Relaxed structures from a DFT study of the etch step (*Ge)2(*GeH)Ge(OH) + HBr(g) → (*Ge)2(*GeH)GeBr + H2O(g) (HBr replacing OH) on Ge(100)-(2×1), with one OH and one H on each dimer, and every OH on the same side of the row

They can include metastable forms, forms that only their symmetry keeps from distorting, and reference structures, such as a clean host or a free molecule. Many lattices were held, and may come from another functional. Learned potentials proposed many of the starting structures, and made any amorphous part.

A slab (1 Br, 56 Ge, 25 H and 4 O atoms), relaxed in r2SCAN+rVV10 with the first 32 atoms held:
86
Lattice="11.3135 0 0 0 11.3135 0 0 0 27.5" pbc="T T F"
H 3.679 0.85 6.012
H 9.329 0.845 6
H 4.81 1.982 6.005
H 10.466 1.981 6.005
H 0.845 3.673 6
H 6.507 3.678 6.012
H 1.98 4.81 6.005
H 7.639 4.811 6.005
H 3.673 6.502 6
H 9.335 6.507 6.012
H 4.809 7.637 6.005
H 10.467 7.639 6.005
H 0.85 9.335 6.012
H 6.502 9.33 6
H 1.982 10.467 6.005
H 7.637 10.466 6.005
Ge 2.828 0 6.94
Ge 8.485 0 6.94
Ge 0 2.828 6.94
Ge 5.657 2.828 6.94
Ge 2.828 5.657 6.94
Ge 8.485 5.657 6.94
Ge 0 8.485 6.94
Ge 5.657 8.485 6.94
Ge 1.414 1.414 8.354
Ge 7.071 1.414 8.354
Ge 4.243 4.243 8.354
Ge 9.899 4.243 8.354
Ge 1.414 7.071 8.354
Ge 7.071 7.071 8.354
Ge 4.243 9.899 8.354
Ge 9.899 9.899 8.354
Ge 11.29 0.022 9.765
Ge 2.81 2.85 9.766
Ge 8.497 2.809 9.765
Ge 0.025 5.641 9.764
Ge 5.633 5.678 9.767
Ge 2.847 8.457 9.762
Ge 8.466 8.506 9.766
Ge 5.684 11.296 9.762
Ge 4.258 1.423 11.096
Ge 7.064 4.241 11.106
Ge 9.914 7.086 11.102
Ge 1.408 9.887 11.092
Ge 9.888 1.413 11.254
Ge 1.421 4.252 11.259
Ge 4.232 7.062 11.264
Ge 7.073 9.902 11.258
Ge 2.862 11.281 12.429
Ge 5.641 2.849 12.502
Ge 8.508 5.649 12.451
Ge 0.012 8.485 12.502
Ge 8.482 0.002 12.73
Ge 11.305 2.838 12.693
Ge 2.817 5.664 12.749
Ge 5.648 8.486 12.703
Ge 1.496 1.324 13.921
Ge 6.985 1.484 14.028
Ge 9.842 4.325 14.026
Ge 7.158 7.009 13.972
Ge 4.173 9.961 14.028
Ge 4.274 4.177 14.089
Ge 1.336 7.136 14.071
Ge 9.966 9.838 14.052
Ge 3.331 2.235 15.246
Ge 6.241 5.118 15.216
Ge 0.582 10.806 15.237
Ge 5.142 0.496 15.303
Ge 7.992 3.33 15.279
Ge 10.791 6.171 15.324
Ge 9.012 7.946 15.273
Ge 2.323 8.993 15.307
O 2.631 5.442 16.465
H 5.499 0.13 16.76
H 8.322 3.012 16.753
H 2.542 4.524 16.788
H 11.11 5.792 16.782
H 2.699 8.667 16.769
O 0.336 0.257 16.863
O 2.721 2.685 16.898
H 3.397 5.787 16.942
O 8.558 8.507 16.922
H 2.012 2.079 17.162
H 7.935 7.891 17.331
Br 5.907 5.877 17.454
H 11.183 10.99 17.477

A slab (1 Br, 56 Ge, 25 H and 4 O atoms), relaxed in r2SCAN+rVV10 with the first 32 atoms held:
86
Lattice="11.3135 0 0 0 11.3135 0 0 0 27.5" pbc="T T F"
H 3.679 0.85 6.012
H 9.329 0.845 6
H 4.81 1.982 6.005
H 10.466 1.981 6.005
H 0.845 3.673 6
H 6.507 3.678 6.012
H 1.98 4.81 6.005
H 7.639 4.811 6.005
H 3.673 6.502 6
H 9.335 6.507 6.012
H 4.809 7.637 6.005
H 10.467 7.639 6.005
H 0.85 9.335 6.012
H 6.502 9.33 6
H 1.982 10.467 6.005
H 7.637 10.466 6.005
Ge 2.828 0 6.94
Ge 8.485 0 6.94
Ge 0 2.828 6.94
Ge 5.657 2.828 6.94
Ge 2.828 5.657 6.94
Ge 8.485 5.657 6.94
Ge 0 8.485 6.94
Ge 5.657 8.485 6.94
Ge 1.414 1.414 8.354
Ge 7.071 1.414 8.354
Ge 4.243 4.243 8.354
Ge 9.899 4.243 8.354
Ge 1.414 7.071 8.354
Ge 7.071 7.071 8.354
Ge 4.243 9.899 8.354
Ge 9.899 9.899 8.354
Ge 11.296 0.024 9.767
Ge 2.801 2.849 9.766
Ge 8.518 2.815 9.765
Ge 0.007 5.631 9.765
Ge 5.637 5.681 9.762
Ge 2.852 8.48 9.768
Ge 8.464 8.5 9.768
Ge 5.671 11.281 9.762
Ge 4.224 1.394 11.091
Ge 7.097 4.267 11.096
Ge 9.89 7.063 11.113
Ge 1.426 9.918 11.113
Ge 9.908 1.42 11.263
Ge 1.391 4.231 11.259
Ge 4.245 7.077 11.251
Ge 7.062 9.885 11.257
Ge 5.706 2.782 12.396
Ge 0.036 8.456 12.446
Ge 2.81 0.03 12.531
Ge 8.463 5.685 12.537
Ge 2.805 5.669 12.676
Ge 5.646 8.482 12.742
Ge 8.494 11.296 12.686
Ge 11.299 2.836 12.765
Ge 4.325 4.146 13.858
Ge 9.99 9.806 13.941
Ge 7.021 1.463 13.995
Ge 1.34 7.122 14.038
Ge 4.15 9.962 14.046
Ge 1.457 1.361 14.144
Ge 9.811 4.331 14.078
Ge 7.137 7.06 14.142
Ge 3.473 2.321 15.22
Ge 6.186 5.032 15.156
Ge 5.183 0.488 15.279
Ge 7.972 3.284 15.318
Ge 10.805 6.174 15.344
Ge 9.094 8.007 15.326
Ge 2.3 8.982 15.31
Ge 0.486 10.728 15.303
H 5.545 0.182 16.75
H 8.258 2.883 16.772
H 11.231 5.818 16.78
H 2.677 8.6 16.758
O 3.45 3.182 16.858
O 5.209 5.229 16.851
O 8.937 8.859 16.9
H 4.609 4.448 17.038
O 11.217 11.092 16.957
H 10.499 10.475 17.179
H 5.945 5.38 17.535
H 3.144 2.633 17.59
H 8.607 8.212 17.553
Br 7.935 5.913 17.843

A slab (1 Br, 56 Ge, 23 H and 3 O atoms), relaxed in r2SCAN+rVV10 with the first 32 atoms held:
83
Lattice="11.3135 0 0 0 11.3135 0 0 0 27.5" pbc="T T F"
H 3.679 0.85 6.012
H 9.329 0.845 6
H 4.81 1.982 6.005
H 10.466 1.981 6.005
H 0.845 3.673 6
H 6.507 3.678 6.012
H 1.98 4.81 6.005
H 7.639 4.811 6.005
H 3.673 6.502 6
H 9.335 6.507 6.012
H 4.809 7.637 6.005
H 10.467 7.639 6.005
H 0.85 9.335 6.012
H 6.502 9.33 6
H 1.982 10.467 6.005
H 7.637 10.466 6.005
Ge 2.828 0 6.94
Ge 8.485 0 6.94
Ge 0 2.828 6.94
Ge 5.657 2.828 6.94
Ge 2.828 5.657 6.94
Ge 8.485 5.657 6.94
Ge 0 8.485 6.94
Ge 5.657 8.485 6.94
Ge 1.414 1.414 8.354
Ge 7.071 1.414 8.354
Ge 4.243 4.243 8.354
Ge 9.899 4.243 8.354
Ge 1.414 7.071 8.354
Ge 7.071 7.071 8.354
Ge 4.243 9.899 8.354
Ge 9.899 9.899 8.354
Ge 11.291 0.02 9.766
Ge 8.498 2.808 9.767
Ge 2.807 2.851 9.767
Ge 0.025 5.638 9.763
Ge 5.634 5.677 9.767
Ge 2.846 8.46 9.764
Ge 8.466 8.507 9.766
Ge 5.681 11.297 9.763
Ge 4.249 1.419 11.101
Ge 7.061 4.238 11.109
Ge 9.91 7.078 11.098
Ge 1.41 9.891 11.098
Ge 9.892 1.41 11.257
Ge 1.415 4.246 11.261
Ge 4.238 7.066 11.26
Ge 7.071 9.902 11.258
Ge 2.852 11.289 12.449
Ge 5.645 2.832 12.503
Ge 8.51 5.642 12.454
Ge 0 8.49 12.491
Ge 8.479 0.002 12.73
Ge 11.309 2.825 12.705
Ge 2.824 5.659 12.735
Ge 5.652 8.487 12.706
Ge 1.5 1.332 13.962
Ge 6.988 1.481 14.046
Ge 9.836 4.31 14.03
Ge 7.16 7.003 13.973
Ge 1.336 7.141 14.041
Ge 4.178 9.965 14.033
Ge 4.282 4.164 14.075
Ge 9.963 9.833 14.053
Ge 6.227 5.125 15.222
Ge 0.571 10.796 15.248
Ge 5.136 0.504 15.316
Ge 3.33 2.258 15.298
Ge 7.981 3.337 15.296
Ge 10.798 6.163 15.308
Ge 9.014 7.94 15.279
Ge 2.324 8.991 15.3
H 5.506 0.122 16.765
H 8.315 3.024 16.769
H 11.163 5.79 16.761
H 2.691 8.637 16.757
O 0.283 0.189 16.888
O 2.778 2.693 16.948
O 8.571 8.484 16.934
H 2.076 2.088 17.227
H 7.925 7.881 17.329
Br 5.808 5.888 17.414
H 11.101 10.908 17.465

A slab (1 Br, 56 Ge, 23 H and 3 O atoms), relaxed in r2SCAN+rVV10 with the first 32 atoms held:
83
Lattice="11.3135 0 0 0 11.3135 0 0 0 27.5" pbc="T T F"
H 3.678 0.85 6.012
H 9.329 0.845 6
H 4.81 1.982 6.005
H 10.466 1.981 6.005
H 0.845 3.673 6
H 6.507 3.678 6.011
H 1.98 4.81 6.005
H 7.639 4.81 6.005
H 3.673 6.502 6
H 9.335 6.507 6.012
H 4.809 7.638 6.005
H 10.467 7.639 6.005
H 0.85 9.335 6.012
H 6.502 9.33 6
H 1.982 10.467 6.005
H 7.637 10.466 6.005
Ge 2.828 0 6.94
Ge 8.485 0 6.94
Ge 0 2.828 6.94
Ge 5.657 2.828 6.94
Ge 2.828 5.657 6.94
Ge 8.485 5.657 6.94
Ge 0 8.485 6.94
Ge 5.657 8.485 6.94
Ge 1.414 1.414 8.354
Ge 7.071 1.414 8.354
Ge 4.243 4.243 8.354
Ge 9.899 4.243 8.354
Ge 1.414 7.071 8.354
Ge 7.071 7.071 8.354
Ge 4.243 9.899 8.354
Ge 9.899 9.899 8.354
Ge 11.29 0.022 9.767
Ge 8.499 2.808 9.768
Ge 2.808 2.851 9.767
Ge 0.026 5.638 9.763
Ge 5.634 5.678 9.766
Ge 2.845 8.462 9.765
Ge 8.464 8.508 9.767
Ge 5.68 11.298 9.764
Ge 4.248 1.42 11.104
Ge 7.062 4.241 11.109
Ge 9.911 7.08 11.098
Ge 1.411 9.897 11.102
Ge 9.893 1.413 11.26
Ge 1.415 4.246 11.262
Ge 4.237 7.067 11.261
Ge 7.072 9.905 11.26
Ge 5.648 2.834 12.503
Ge 8.508 5.647 12.455
Ge 0.003 8.491 12.491
Ge 2.851 11.295 12.459
Ge 8.481 0.003 12.733
Ge 11.311 2.829 12.71
Ge 2.823 5.661 12.736
Ge 5.649 8.491 12.708
Ge 1.499 1.336 13.977
Ge 6.989 1.483 14.048
Ge 9.837 4.316 14.03
Ge 7.159 7.007 13.975
Ge 1.337 7.146 14.046
Ge 4.177 9.968 14.039
Ge 4.285 4.167 14.075
Ge 9.966 9.835 14.052
Ge 6.23 5.127 15.224
Ge 5.14 0.505 15.321
Ge 3.337 2.264 15.305
Ge 7.985 3.336 15.299
Ge 10.796 6.168 15.31
Ge 9.013 7.946 15.28
Ge 2.322 8.996 15.306
Ge 0.565 10.799 15.262
H 5.516 0.119 16.768
H 8.326 3.012 16.768
H 11.162 5.791 16.762
H 2.693 8.635 16.761
O 0.258 0.174 16.905
O 8.573 8.501 16.934
O 2.801 2.721 16.954
H 2.11 2.116 17.258
H 7.932 7.898 17.336
Br 5.82 5.902 17.416
H 11.061 10.887 17.463

A slab (1 Br, 56 Ge, 23 H and 3 O atoms), relaxed in r2SCAN+rVV10 with the first 32 atoms held:
83
Lattice="11.3135 0 0 0 11.3135 0 0 0 27.5" pbc="T T F"
H 3.679 0.85 6.012
H 9.329 0.845 6
H 4.81 1.982 6.005
H 10.466 1.981 6.005
H 0.845 3.673 6
H 6.507 3.678 6.012
H 1.98 4.81 6.005
H 7.639 4.811 6.005
H 3.673 6.502 6
H 9.335 6.507 6.012
H 4.809 7.637 6.005
H 10.467 7.639 6.005
H 0.85 9.335 6.012
H 6.502 9.33 6
H 1.982 10.467 6.005
H 7.637 10.466 6.005
Ge 2.828 0 6.94
Ge 8.485 0 6.94
Ge 0 2.828 6.94
Ge 5.657 2.828 6.94
Ge 2.828 5.657 6.94
Ge 8.485 5.657 6.94
Ge 0 8.485 6.94
Ge 5.657 8.485 6.94
Ge 1.414 1.414 8.354
Ge 7.071 1.414 8.354
Ge 4.243 4.243 8.354
Ge 9.899 4.243 8.354
Ge 1.414 7.071 8.354
Ge 7.071 7.071 8.354
Ge 4.243 9.899 8.354
Ge 9.899 9.899 8.354
Ge 11.29 0.021 9.764
Ge 8.497 2.808 9.767
Ge 2.807 2.851 9.766
Ge 0.025 5.639 9.763
Ge 5.634 5.677 9.766
Ge 2.845 8.46 9.764
Ge 8.466 8.506 9.766
Ge 5.682 11.296 9.762
Ge 4.25 1.42 11.098
Ge 7.061 4.239 11.11
Ge 9.91 7.077 11.1
Ge 1.41 9.894 11.096
Ge 9.89 1.411 11.256
Ge 1.415 4.246 11.26
Ge 4.237 7.065 11.26
Ge 7.073 9.903 11.258
Ge 2.854 11.291 12.444
Ge 5.645 2.832 12.502
Ge 8.509 5.642 12.456
Ge 0 8.492 12.49
Ge 8.479 0.002 12.731
Ge 11.307 2.829 12.703
Ge 2.821 5.659 12.735
Ge 5.65 8.488 12.706
Ge 1.503 1.335 13.953
Ge 6.986 1.481 14.045
Ge 9.835 4.31 14.032
Ge 7.158 7.004 13.974
Ge 1.333 7.143 14.04
Ge 4.176 9.968 14.029
Ge 4.282 4.163 14.077
Ge 9.964 9.836 14.054
Ge 6.227 5.125 15.224
Ge 0.576 10.802 15.242
Ge 5.135 0.503 15.315
Ge 3.328 2.256 15.299
Ge 7.981 3.333 15.298
Ge 10.794 6.165 15.308
Ge 9.01 7.944 15.28
Ge 2.322 8.993 15.294
H 5.507 0.115 16.761
H 8.322 3.008 16.767
H 11.165 5.788 16.758
H 2.692 8.639 16.752
O 0.303 0.211 16.878
O 2.768 2.681 16.948
O 8.563 8.491 16.933
H 2.065 2.072 17.218
H 7.92 7.886 17.33
Br 5.811 5.895 17.416
H 11.147 10.928 17.474

A slab (1 Br, 56 Ge, 25 H and 4 O atoms), relaxed in r2SCAN+rVV10 with the first 32 atoms held:
86
Lattice="11.3135 0 0 0 11.3135 0 0 0 27.5" pbc="T T F"
H 3.679 0.85 6.012
H 9.329 0.845 6
H 4.81 1.982 6.005
H 10.466 1.981 6.005
H 0.845 3.673 6
H 6.507 3.678 6.012
H 1.98 4.81 6.005
H 7.639 4.811 6.005
H 3.673 6.502 6
H 9.335 6.507 6.012
H 4.809 7.637 6.005
H 10.467 7.639 6.005
H 0.85 9.335 6.012
H 6.502 9.33 6
H 1.982 10.467 6.005
H 7.637 10.466 6.005
Ge 2.828 0 6.94
Ge 8.485 0 6.94
Ge 0 2.828 6.94
Ge 5.657 2.828 6.94
Ge 2.828 5.657 6.94
Ge 8.485 5.657 6.94
Ge 0 8.485 6.94
Ge 5.657 8.485 6.94
Ge 1.414 1.414 8.354
Ge 7.071 1.414 8.354
Ge 4.243 4.243 8.354
Ge 9.899 4.243 8.354
Ge 1.414 7.071 8.354
Ge 7.071 7.071 8.354
Ge 4.243 9.899 8.354
Ge 9.899 9.899 8.354
Ge 11.296 0.022 9.768
Ge 2.804 2.849 9.766
Ge 8.52 2.81 9.759
Ge 0.01 5.634 9.762
Ge 5.636 5.683 9.766
Ge 2.848 8.484 9.771
Ge 8.462 8.502 9.768
Ge 5.672 11.278 9.761
Ge 4.221 1.384 11.091
Ge 7.105 4.264 11.085
Ge 9.893 7.066 11.107
Ge 1.428 9.927 11.125
Ge 9.905 1.416 11.262
Ge 1.4 4.241 11.253
Ge 4.252 7.095 11.258
Ge 7.052 9.88 11.264
Ge 5.711 2.778 12.381
Ge 2.827 0.02 12.549
Ge 8.452 5.7 12.518
Ge 0.028 8.465 12.452
Ge 11.312 2.837 12.74
Ge 2.806 5.691 12.678
Ge 8.483 11.295 12.688
Ge 5.633 8.497 12.775
Ge 4.322 4.142 13.831
Ge 7 1.454 13.999
Ge 9.829 4.341 14.022
Ge 1.35 7.155 14.05
Ge 9.971 9.806 13.955
Ge 1.46 1.378 14.12
Ge 4.148 9.968 14.114
Ge 7.119 7.057 14.15
Ge 6.203 5.002 15.105
Ge 3.454 2.357 15.225
Ge 5.165 0.517 15.323
Ge 8.004 3.286 15.264
Ge 10.814 6.171 15.315
Ge 9.076 7.978 15.319
Ge 0.468 10.768 15.285
Ge 2.27 9.017 15.354
H 8.277 2.973 16.75
H 5.548 0.242 16.791
O 3.387 3.303 16.811
H 11.191 5.791 16.763
H 2.558 8.642 16.817
O 5.461 5.134 16.923
Br 5.583 8.151 16.928
O 11.22 11.22 16.931
H 4.626 4.596 17.002
O 8.86 8.603 16.982
H 5.319 6.132 17.11
H 7.914 8.538 17.225
H 10.548 10.59 17.233
H 3.07 2.789 17.563

A slab (56 Ge, 24 H and 4 O atoms), relaxed in r2SCAN+rVV10 with the first 32 atoms held:
84
Lattice="11.3135 0 0 0 11.3135 0 0 0 27.5" pbc="T T F"
H 3.679 0.85 6.012
H 9.329 0.845 6
H 4.81 1.982 6.005
H 10.466 1.981 6.005
H 0.845 3.673 6
H 6.507 3.678 6.012
H 1.98 4.81 6.005
H 7.639 4.811 6.005
H 3.673 6.502 6
H 9.335 6.507 6.012
H 4.809 7.637 6.005
H 10.467 7.639 6.005
H 0.85 9.335 6.012
H 6.502 9.33 6
H 1.982 10.467 6.005
H 7.637 10.466 6.005
Ge 2.828 0 6.94
Ge 8.485 0 6.94
Ge 0 2.828 6.94
Ge 5.657 2.828 6.94
Ge 2.828 5.657 6.94
Ge 8.485 5.657 6.94
Ge 0 8.485 6.94
Ge 5.657 8.485 6.94
Ge 1.414 1.414 8.354
Ge 7.071 1.414 8.354
Ge 4.243 4.243 8.354
Ge 9.899 4.243 8.354
Ge 1.414 7.071 8.354
Ge 7.071 7.071 8.354
Ge 4.243 9.899 8.354
Ge 9.899 9.899 8.354
Ge 11.292 0.022 9.763
Ge 2.807 2.849 9.766
Ge 8.51 2.812 9.765
Ge 0.016 5.633 9.764
Ge 5.636 5.679 9.764
Ge 2.851 8.47 9.766
Ge 8.464 8.505 9.767
Ge 5.674 11.288 9.764
Ge 4.24 1.41 11.1
Ge 7.081 4.253 11.099
Ge 9.895 7.067 11.104
Ge 1.421 9.91 11.102
Ge 9.902 1.415 11.258
Ge 1.408 4.239 11.258
Ge 4.246 7.074 11.257
Ge 7.066 9.895 11.26
Ge 5.682 2.811 12.448
Ge 2.824 0.012 12.495
Ge 8.48 5.665 12.496
Ge 0.021 8.471 12.455
Ge 11.31 2.827 12.729
Ge 2.823 5.66 12.703
Ge 5.654 8.484 12.731
Ge 8.485 11.312 12.706
Ge 7.007 1.479 14.026
Ge 4.327 4.167 13.962
Ge 9.82 4.31 14.035
Ge 1.349 7.139 14.029
Ge 9.982 9.822 13.981
Ge 4.164 9.969 14.033
Ge 1.476 1.353 14.068
Ge 7.132 7.007 14.067
Ge 3.408 2.316 15.249
Ge 5.149 0.507 15.289
Ge 7.966 3.334 15.3
Ge 6.173 5.099 15.27
Ge 10.808 6.16 15.294
Ge 9.056 7.966 15.261
Ge 2.314 8.993 15.301
Ge 0.522 10.764 15.28
H 5.513 0.156 16.75
H 11.184 5.8 16.749
H 2.696 8.614 16.749
H 8.331 2.962 16.754
O 3.153 3.024 16.896
O 5.676 5.581 16.932
O 8.76 8.64 16.913
O 0.048 11.271 16.942
H 4.996 4.973 17.256
H 10.701 10.661 17.299
H 2.707 2.414 17.495
H 8.286 8.019 17.478

A slab (1 Br, 56 Ge, 25 H and 4 O atoms), relaxed in r2SCAN+rVV10 with the first 32 atoms held:
86
Lattice="11.3135 0 0 0 11.3135 0 0 0 27.5" pbc="T T F"
H 3.679 0.85 6.012
H 9.329 0.845 6
H 4.81 1.982 6.005
H 10.466 1.981 6.005
H 0.845 3.673 6
H 6.507 3.678 6.012
H 1.98 4.81 6.005
H 7.639 4.811 6.005
H 3.673 6.502 6
H 9.335 6.507 6.012
H 4.809 7.637 6.005
H 10.467 7.639 6.005
H 0.85 9.335 6.012
H 6.502 9.33 6
H 1.982 10.467 6.005
H 7.637 10.466 6.005
Ge 2.828 0 6.94
Ge 8.485 0 6.94
Ge 0 2.828 6.94
Ge 5.657 2.828 6.94
Ge 2.828 5.657 6.94
Ge 8.485 5.657 6.94
Ge 0 8.485 6.94
Ge 5.657 8.485 6.94
Ge 1.414 1.414 8.354
Ge 7.071 1.414 8.354
Ge 4.243 4.243 8.354
Ge 9.899 4.243 8.354
Ge 1.414 7.071 8.354
Ge 7.071 7.071 8.354
Ge 4.243 9.899 8.354
Ge 9.899 9.899 8.354
Ge 11.295 0.02 9.764
Ge 2.808 2.849 9.766
Ge 8.501 2.813 9.767
Ge 0.019 5.636 9.761
Ge 5.636 5.681 9.767
Ge 2.851 8.466 9.766
Ge 8.461 8.507 9.766
Ge 5.677 11.292 9.762
Ge 4.238 1.406 11.1
Ge 7.073 4.253 11.11
Ge 9.901 7.072 11.097
Ge 1.423 9.904 11.099
Ge 9.896 1.413 11.251
Ge 1.414 4.247 11.254
Ge 4.255 7.081 11.265
Ge 7.059 9.894 11.261
Ge 5.656 2.821 12.468
Ge 8.482 5.677 12.488
Ge 0.012 8.482 12.459
Ge 2.853 11.29 12.485
Ge 0.002 2.826 12.704
Ge 2.824 5.676 12.708
Ge 8.48 11.305 12.704
Ge 5.649 8.497 12.754
Ge 1.486 1.341 13.996
Ge 6.98 1.456 14.019
Ge 4.269 4.152 14.015
Ge 9.853 4.326 14.01
Ge 1.355 7.159 14.025
Ge 9.967 9.821 13.996
Ge 7.17 7.058 14.078
Ge 4.168 9.966 14.09
Ge 6.251 5.049 15.112
Ge 0.524 10.788 15.24
Ge 5.139 0.518 15.332
Ge 3.348 2.278 15.287
Ge 8.019 3.291 15.258
Ge 10.845 6.154 15.295
Ge 9.103 7.943 15.317
Ge 2.29 9.008 15.324
H 11.215 5.77 16.743
H 5.526 0.212 16.79
H 8.289 3.019 16.758
H 2.58 8.638 16.788
O 0.104 0.089 16.884
O 2.882 2.825 16.934
O 5.756 5.447 16.985
Br 5.653 8.402 17
O 8.892 8.411 17.027
H 5.687 6.501 17.091
H 7.937 8.538 17.21
H 2.228 2.226 17.317
H 10.868 10.766 17.36
H 6.4 5.13 17.633
